Calculated properties

one-shot HSE06 on r2SCAN+rVV10 orbitals and geometries run on vacuum-separated Hf0.5Zr0.5O2 (-111) slab containing 5 cation layers and constructed from the monoclinic structure (space group P21/c), ordering: alternating Hf/Zr planes, surface substitution: O → 2 F, substitutions per face per cell: 2, cell area: 44 Å² (remark: not checked against measurements) finished: surface energy per unit area (mean of both faces, relative to the crystal and free HF and H2O at 0 K) = -0.29 J m⁻², total energy referenced to the monoclinic (P21/c) bulk crystal and isolated HF and H2O at T = 0 K = -78.6 meV per cation, ΔE_rxn per O exchanged for 2 F (clean-slab reference, HF consumed, H2O formed, negative if favored) = -1.878 eV, change in ionization potential relative to the bare film (from the bulk VBM, averaged over both surfaces) = 1.50 eV
LDA on r2SCAN+rVV10 geometries run on substrate-free alpha-Al2O3 film (R-3c corundum) with (0001) orientation and 8 layers of cations, indices in the a, b, c = 4.8, 4.8, 13.0 Å setting, adsorbate-free (remark: not checked against measurements) finished: surface energy per unit area (mean of both faces) = 2.03 J m⁻², energy relative to the bulk α (corundum, R-3c) phase = 308.8 meV per cation, absolute difference in E_vac between the top and bottom surfaces = 0.00 eV
RPBE//rev-vdW-DF2 run on tungsten disilicide(1 0 1) surface [I4/mmm, tetragonal], outer planes as cut: Si/Si/W/Si at depths of 0.0/1.0/2.0/3.0 Å, axes: 3.2 × 3.2 × 7.9 Å (remark: not checked against measurements) finished: surface energy per unit area (at mid-range chemical potentials) = 2.39 J m⁻²
r2SCAN+rVV10 run on vacuum-separated ZrO2 (100) slab containing 6 cation layers and constructed from the monoclinic structure (space group P21/c), pristine surface (remark: not checked against measurements) finished: surface energy per unit area (mean of both faces) = 1.95 J m⁻², total energy relative to the bulk m-phase (P21/c) = 562.1 meV per cation, absolute difference in E_vac between the top and bottom surfaces = 0.00 eV
r2SCAN+rVV10 run on a free-standing (100) film of 6 cation layers cut from antipolar orthorhombic (Pbca) HfO2, indexed on a 10.0 × 5.2 × 5.0 Å cell, with 2 HCl taken up on each face per 26 Å² cell (remark: not checked against measurements) finished: surface energy per unit area (mean of both faces, relative to the crystal and free HCl at 0 K) = -0.19 J m⁻², formation energy relative to monoclinic P21/c bulk and gas-phase HCl at 0 K = -28.9 meV per cation, bulk energy of the parent phase with respect to monoclinic P21/c bulk = 24.0 meV per cation, E_ads per HCl on the clean slab (negative if exothermic) = -2.104 eV
rev-vdW-DF2 run on cobalt monosilicide(3 0 1) surface [P213, cubic], outer planes as cut: Co/Co/Co/Co at depths of 0.0/0.2/0.3/0.5 Å (remark: not checked against measurements) finished: surface energy per unit area (at mid-range chemical potentials) = 2.99 J m⁻², surface energy per unit area (Si-poor limit) = 2.77 J m⁻², surface energy per unit area (Si-rich limit) = 3.21 J m⁻²
one-shot HSE06 on r2SCAN+rVV10 orbitals and geometries run on I41/amd TiO2 (anatase) as a freestanding (110) slab 10 cation layers thick, pristine surface (remark: not checked against measurements) finished: surface energy per unit area (mean of both faces) = 1.21 J m⁻²
LDA on r2SCAN+rVV10 geometries run on a free-standing (-201) film of 6 cation layers cut from β (C2/m) Ga2O3, indexed on a 12.2 × 3.0 × 5.8 Å cell, at +2% biaxial strain, bare (remark: not checked against measurements) finished: surface energy per unit area (mean of both faces, relative to the equally strained crystal) = 0.97 J m⁻², energy relative to the bulk β (C2/m) phase without strain = 272.3 meV per cation, energy of the equally strained crystal that it was cut from relative to the bulk β (C2/m) phase without strain = 37.6 meV per cation, absolute difference in E_vac between the top and bottom surfaces = 0.00 eV
r2SCAN+rVV10 on rescaled PBEsol geometries run on iridium [Fm-3m, cubic], (11 -1 1) facet, unreconstructed (100) vicinal (remark: not checked against measurements) finished: surface energy per unit area = 3.58 J m⁻²
PBEsol on r2SCAN+rVV10 geometries run on free-standing SnO2 in the rutile structure (P42/mnm, (001) slab, thickness = 5 cation layers), pristine surface (remark: not checked against measurements) finished: surface energy per unit area (mean of both faces) = 2.05 J m⁻², total energy minus that of the bulk rutile (P42/mnm) phase = 1155.4 meV per cation, absolute difference in E_vac between the top and bottom surfaces = 0.00 eV
rev-vdW-DF2 run on titanium monosilicide(2 0 1) surface [Pnma, orthorhombic], outer planes as cut: Si/Si/TiSi/Ti at depths of 0.0/0.3/0.9/1.5 Å, axes: 6.5 × 3.6 × 5.0 Å (remark: not checked against measurements) finished: surface energy per unit area (at mid-range chemical potentials) = 2.37 J m⁻², surface energy per unit area (Si-poor limit) = 2.46 J m⁻², surface energy per unit area (Si-rich limit) = 2.29 J m⁻²
RPBE//rev-vdW-DF2 run on rhodium silicide(1 0 1) surface [Pnma, orthorhombic], outer planes as cut: Rh2/Si/Si/Si at depths of 0.0/0.2/0.7/1.8 Å, axes: 5.6 × 3.1 × 6.4 Å (remark: not checked against measurements) finished: surface energy per unit area = 1.80 J m⁻²
PBEsol on r2SCAN+rVV10 geometries run on isolated slab of 6 cation layers cleaved from bulk Fm-3m fluorite CeO2 parallel to (111), pristine surface (remark: not checked against measurements) finished: surface energy per unit area (mean of both faces) = 0.83 J m⁻², energy relative to the bulk cubic (fluorite, Fm-3m) phase = 219.3 meV per cation, absolute difference in E_vac between the top and bottom surfaces = 0.00 eV
r2SCAN+rVV10 run on a free-standing (001) film of 3 cation layers cut from α-PbO2-type (Pbcn) GeO2, indexed on a 4.3 × 5.3 × 4.8 Å cell, bare (remark: not checked against measurements; it may have no barrier to the lower form; only metastable) finished: surface energy per unit area (mean of both faces) = 1.92 J m⁻², total energy minus that of the bulk rutile (P42/mnm) phase = 1013.1 meV per cation, E − E_min (E_min: lowest energy found for this film) = 140 meV per cation, absolute difference in E_vac between the top and bottom surfaces = 0.00 eV
r2SCAN+rVV10 on rescaled PBEsol geometries run on Al [Fm-3m], (557) surface, unreconstructed, vicinal to (111) (remark: not checked against measurements) finished: surface energy per unit area = 1.19 J m⁻²; vs expt.: Al (Fm-3m): mean surface energy 0.98 J/m²
r2SCAN+rVV10//rev-vdW-DF2 run on copper dialuminide(1 0 1) surface [I4/mcm, tetragonal], outer planes as cut: Al/Cu/Al/Al at depths of 0.0/0.3/0.7/1.9 Å, axes: 6.0 × 6.0 × 4.9 Å (remark: not checked against measurements; in this method the crystal is unstable against its neighbouring phases) finished: surface energy per unit area = 1.42 J m⁻²